{"compound": "C on Si's site near the interface of nitrided SiO2 on 4H-SiC(11-20)", "system": "2.3 Å into the 4H-SiC from interface 2, at a site bonded to 3 C + 1 N", "method": "HSE06", "remark": "one site in one model; one charge is only metastable; this method missed its lab check; includes rebonding", "vertical transition level for charge -1 to 0 above the VBM of 4H-SiC [eV]": 1.85, "lattice relaxation energy following the vertical -1 → 0 transition [eV]": 1.44, "mass-weighted atomic displacement on charge capture or emission, ΔQ (0/-1) [amu^½ Å]": 5.4}